First-principles data

DD-PBE0 on HSE06 geometries predicts that the C–Cl complex (C_Si–Cl_C) in 4H-silicon carbide (P63mc, no. 186) (4H polytype, charge +2, spin 1/2, on the hexagonal site of Si and the quasi-cubic site of C, about Cs symmetry, nucleus: C with 3 C at 1.56 to 1.57 Å, part of the defect and with the most spin) has an isotropic HFCC for ¹³C of 88.4 MHz, a ¹³C anisotropic hyperfine parameter b (A∥ = a + 2b) of 58.2 MHz and a site spin magnetisation (Voronoi-cell integration) of 0.540 electrons.

r²SCAN on HSE06 geometries gives Be on C's site in C (Fd-3m) (charge 0, spin 1, about Cs symmetry, nucleus: C with 4 C at 1.50 to 1.55 Å, 1.5 Å from the atom with the most spin, mean of 2 alike, the lower in isotropic coupling's size of 2 such) (remark: in a test radical the isotropic part was over 25% off the all-electron value) an isotropic HFCC for ¹³C of -3.32 MHz and a ¹³C anisotropic hyperfine parameter b (A∥ = a + 2b) of 1.62 MHz.